DFT results

According to r2SCAN+U, Ni2Pt3O8 (C2/m) has a nickel electric field gradient (V_zz) of 1.79 ×10²¹ V/m², an EFG asymmetry parameter η at the Ni site of 0.29, a Ni quadrupolar coupling magnitude of 7.02 MHz and a highest ν_NQR(Ni) of 3.56 MHz. At the r2SCAN+rVV10 level, tetragonal NaReO2F4 (P-42_1m, no. 113) shows an E_above_hull of 0.0 meV atom⁻¹, a crystal binding energy relative to isolated atoms of 4.73 eV atom⁻¹, a ρ of 4.78 g/cm³ and a formation energy per atom including spin-orbit coupling of -2.420 eV atom⁻¹. According to DFT-r2SCAN, orthorhombic intermetallic LaIr2Al3 (Cmcm, no. 63) has a D(E_F) of 0.41 per eV per atom. At the DFT-r2SCAN level, orthorhombic intermetallic Pd6ZnAl5 (Immm, no. 71) shows a shortest Pd–Al bond length of 2.62 angstrom and a shortest Pd–Zn bond length of 2.66 angstrom. According to DFT-r2SCAN, tetragonal Y2CoIrB2N2 (P-4m2, no. 115) has a real part of the dielectric function at 633 nm of 2.7 and an ε″(633 nm) of 10. At the r2SCAN+rVV10 level, monoclinic Ba4AsPI2 (P2/m, no. 10) shows a mean atoms-in-molecules (AIM) basin volume for Ba of 30.4 Å^3, a mean atoms-in-molecules (AIM) basin volume for As of 47.5 Å^3, a mean atoms-in-molecules (AIM) basin volume for P of 45.0 Å^3 and a mean atoms-in-molecules (AIM) basin volume for I of 55.3 Å^3. At the DFT-r2SCAN level, triclinic potassium europium double molybdate (P-1, no. 2) shows a potassium electric field gradient (V_zz) of 1.25 ×10²¹ V/m², an EFG asymmetry parameter η at the K site of 0.36, a K quadrupolar coupling magnitude of 1.82 MHz and a highest ν_NQR(K) of 0.930 MHz. At the DFT-r2SCAN level, ScHf2NbC4 (P2/m) shows a mean atoms-in-molecules (AIM) basin volume for Sc of 8.8 Å^3, a mean atoms-in-molecules (AIM) basin volume for Hf of 11.0 Å^3, a mean atoms-in-molecules (AIM) basin volume for Nb of 11.2 Å^3 and a mean atoms-in-molecules (AIM) basin volume for C of 13.7 Å^3. According to DFT-r2SCAN, tetragonal magnesium iron ruthenium phosphide MgFeRuP2 (I-4m2, no. 119) has an imaginary part of the dielectric constant due to interband transitions at 0.5 eV of 53, an imaginary part of the dielectric constant due to interband transitions at 0.75 eV of 35, an imaginary part of the dielectric constant due to interband transitions at 1 eV of 21, an imaginary part of the dielectric constant due to interband transitions at 1.25 eV of 21, an imaginary part of the dielectric constant due to interband transitions at 1.5 eV of 19 and an imaginary part of the dielectric constant due to interband transitions at 2 eV of 15. According to DFT-HSE06, tetragonal La2Nb2O5S2 (I4/mmm, no. 139) has a highest Nb on-site moment magnitude within atom-centered spheres of 0.34 μ_B and a highest O on-site moment magnitude within atom-centered spheres of 0.10 μ_B. According to r2SCAN+rVV10, C8H12Cl6CuN4S2 (P-1) has a shortest N–H bond length of 1.01 angstrom, a shortest C–H bond length of 1.08 angstrom, a shortest C–N bond length of 1.31 angstrom, a C–C nearest-neighbor distance of 1.35 angstrom, a shortest C–S bond length of 1.73 angstrom and a shortest C–Cl bond length of 1.82 angstrom. At the DFT-r2SCAN level, Rb2PoTe3O12 (R-3m) shows a calculated electronic band gap of 2.31 eV. At the r2SCAN+rVV10 level, triclinic C22H38Cl2O8P2Pt (P-1, no. 2) shows an atomisation energy per atom including spin-orbit effects of 4.42 eV atom⁻¹. At the DFT-r2SCAN level, Mn2FeGa (P4/mmm) shows a volume of 13.3 A^3/atom. According to DFT-r2SCAN, the 119Sn Mössbauer spectrum of Sc3Au2Sn (Cmmm) has an isomeric shift of Sn referred to CaSnO3 or SnO2 of 1.95 mm/s, a Sn Mössbauer ΔE_Q of 0.57 mm/s, a tin electric field gradient (V_zz) of -6.09 ×10²¹ V/m² and an EFG asymmetry parameter η at the Sn site of 0.92. At the DFT-r2SCAN level, TlAs3O8 (P-3) shows an energy offset between the first and second valence bands of 0.94 eV. According to DFT-r2SCAN, the 99Ru Mössbauer spectrum of Ru3PdGa4 (Pmmm) has an average Mössbauer isomer shift (IS) referenced to ruthenium metal of -0.64 mm/s. At the r2SCAN+rVV10 level, monoclinic potassium chromium tin selenide KCrSnSe4 (Pm, no. 6) shows a net magnetization of 0.00 Bohr magnetons per atom. According to DFT-r2SCAN, monoclinic manganese arsenide MnAs4 (C2/m, no. 12) has a formation energy from the elements of -0.10 eV atom⁻¹. At the DFT-r2SCAN level, tetragonal La4Cu3O4S4 (I-42m, no. 121) shows an O 2p orbital occupancy per atom of 4.6, a mean energy of the filled oxygen 2p states measured from the Fermi level of -2.96 eV, a S 3p orbital occupancy per atom of 4.8 and a mean energy of the filled sulfur 3p states measured from the Fermi level of -3.02 eV. At the DFT-r2SCAN level, hexagonal intermetallic CeCuSn (P6_3mc, no. 186) shows a Sn 5s orbital occupancy per atom of 1.4, a mean energy of the filled tin 5s states measured from the Fermi level of -7.58 eV, a Sn 5p orbital occupancy per atom of 3.1 and a mean energy of the filled tin 5p states measured from the Fermi level of -2.17 eV. At the DFT-r2SCAN level, monoclinic Na3Sc2SbS6 (C2/m, no. 12) shows a Sb quadrupolar coupling magnitude of 32.4 MHz and a highest ν_NQR(Sb) of 9.69 MHz. According to DFT-r2SCAN, tetragonal intermetallic Nb5Mo4Co (P4/mmm, no. 123) has a mean atoms-in-molecules (AIM) basin volume for Nb of 15.0 Å^3, a mean atoms-in-molecules (AIM) basin volume for Mo of 18.2 Å^3 and a mean atoms-in-molecules (AIM) basin volume for Co of 15.4 Å^3. According to DFT-r2SCAN, Mg2Cu3Ge (R-3m) has an imaginary part of the dielectric constant due to interband transitions at 3 eV of 11 and an imaginary part of the dielectric constant due to interband transitions at 5 eV of 5.4.